According to r²SCAN, Li7Mn4CoO12 (space group C2) (remark: not the ground state) has a unit cell dimension a of 5.050 Å, a b lattice parameter of 8.455 Å, a length of lattice vector c of 9.577 Å, a volumetric mass density of 4.259 g/cc, an average nearest-neighbor distance of 1.950 Å and a lattice parameter β (conventional cell) of 98.00 degrees.

According to PBE+U, CsVSe2O6 (space group Cc) has a formation energy per atom of -1.8 eV per atom.